Simulation summary

Within r2SCAN+rVV10, the etch step (*Si)(*SiH)2SiI + HI(g) → (*Si)(*SiH)SiI2 + *SiH2 (HI breaking the Si-Si chain bond) on Si(110), with one H on each top Si atom (1.25 nm² cell) is found to have a product Si-I bond length (new bond) of 2.78 angstrom and a product Si-H bond length (new bond) of 1.56 angstrom.